Simulation summary

Calculations on Hf1 Si4 Ta2 Ti1 (Pmmm) (P = 10 GPa) with PET-OMat-S (machine-learned potential) yield a volume of 15 Å³/atom.

Calculations on S2 Se5 Zn7 (R3m) (ε_[0001] = +1.5%, uniaxial) with LDA yield a total energy per atom referenced to zero strain of 1.670 meV atom⁻¹ and a uniaxial stress (tension positive) of 1.706 GPa.

With PBE, we obtain for Cr2Ni6P3 (Pmmn) a magnetic moment per atom of 0.3 μB per atom.

With r2SCAN, we obtain for MgZn3O4 (P3m1) (+0.8% biaxial strain in the (0001) plane) a hole effective mass (harmonic mean over directions) of 0.762 mₑ, a total energy per atom referenced to zero strain of 1.060 meV atom⁻¹ and an avg. in-plane stress (+ = tension) of 1.799 GPa.

With PBEsol, we obtain for HP-LaPtSn a formation energy of -1.1 eV per atom.

With GW (G0W0@PBE), we obtain for SnSiO4 (Cmmm) (+1.6% biaxial strain in the (001) plane) a calculated minimum direct energy gap of 3.888 eV.

Calculations on Al1 B5 N6 (P-62m) with rev-vdW-DF2 yield a volume of 10 Å³/atom.

Calculations on CoPtNi2Si4 (Pm) (+1% biaxial strain in the (001) plane) with SevenNet-l3i5 (machine-learned potential) yield a total energy per atom referenced to zero strain of 1.470 meV atom⁻¹ and an avg. in-plane stress (+ = tension) of 1.829 GPa.

With rSCAN, we obtain for Ba1 Si1 (Cmcm) a density of states within about 0.2 eV of the Fermi energy of 0.252 states/eV per atom.

Calculations on a 2D slab of Cl8 Cu1 Mg3 (both in-plane lattice constants changed by -0.8%) with PBEsol yield a magnetic moment per atom of 0.1 μB per atom.

With PET-OMAD-S (machine-learned potential), we obtain for C2 Nb1 Si1 (R3m) (shear strain of +4.5% between the [1-100] and [11-20] directions) a total energy per atom referenced to zero strain of 8.451 meV atom⁻¹ and a shear stress component of 5.337 GPa.

Calculations on hexagonal Ni2In (P63/mmc) with PBE yield a formation energy of 0.0 eV per atom.

With PBEsol, we obtain for a 2D slab of Mo1 Te2 (uniaxial strain of +1.2% parallel to the shortest primitive vector) (remark: without LO-TO splitting) a highest-frequency Γ mode without LO–TO splitting of 296 1/cm.

With PBEsol, we obtain for Ru2CuNi (P2/m) (at 5 GPa) a density of states within about 0.2 eV of the Fermi energy of 1.225 states/eV per atom and a Fermi-surface average of v_F of 3.446 10⁵ m/s.

Calculations on MgGeN2 (P3m1) with mBJ (remark: doubtful) yield a hole effective mass (harmonic mean over directions) of 1.017 mₑ.

With PBEsol, we obtain for ordered In0.5Al0.5P (P3m1) (ε_[1-100] = +3%, uniaxial) a cell length a of 4.090 Å, a cell parameter along the c axis of 19.56 Å, a density ρ of 3.655 g/cm^3, a ⟨d_NN⟩ of 2.431 Å, a shortest center-to-vertex distance in the In coordination polyhedron of 2.506 Å and a largest In–ligand distance in the first coordination shell of 2.549 Å.

With MACE-MPA-0 (machine-learned potential), we obtain for H6 Li2 O10 S1 Se1 (P1) a volume of 11 Å³/atom.

With PBE+D3(BJ), we obtain for WMo2VS8 (Pmm2) (-0.75% biaxial strain in the (100) plane) a largest S–ligand distance in the first coordination shell of 2.404 Å and a perpendicular strain ε_⊥ along the (100) normal of 0.211 %.

Calculations on Ge2 Mo1 Ti1 (P-6m2) (+1.6% equibiaxial strain in (0001)) with r2SCAN yield a calculated energy band gap of 0.0 eV.

Calculations on Ag2V3S6Te (P-62m) (+1.2% uniaxial strain along [1-100]) with r2SCAN yield a density of states within about 0.4 eV of the Fermi energy of 0.437 states/eV per atom, a total energy per atom referenced to zero strain of 0.983 meV atom⁻¹ and a uniaxial stress (tension positive) of 1.622 GPa.

With PBE+D3(BJ), we obtain for O2 Pb1 Sn1 (P4mm) (-1.5% equibiaxial strain in (001)) (remark: without LO-TO splitting) a highest-frequency Γ mode without LO–TO splitting of 454 1/cm.

With PET-OMAD-S+D3(BJ) (machine-learned potential), we obtain for C2 Si1 Zr1 (R3m) a formation energy of 0.0 eV per atom.

With PBE0, we obtain for Cr1 F6 K2 Mg1 (I4/mmm) (P = 5 GPa) a magnetic moment per atom of 0.4 μB per atom.

With revPBE, we obtain for La2YLuO6 (P3m1) (+0.5% uniaxial strain along [11-20]) (remark: doubtful) a hole effective mass (harmonic mean over directions) of 3.760 mₑ.